DFT results

Crystal, Theory, Remark, n-type barrier height [eV], p-type barrier height [eV]
monoclinic TaTe2(20-1)/cubic ScF3(110) Schottky contact, r²SCAN+rVV10 with HSE06 band edges, this method failed a lab check: a barrier's change between two metals on one substrate, 0.826, 7.97
cubic LaBi(100)/rhombohedral MoS2(0001) Schottky contact, r²SCAN+rVV10 with HSE06 band edges, this method failed a lab check: a barrier's change between two metals on one substrate, 0.295, 1.12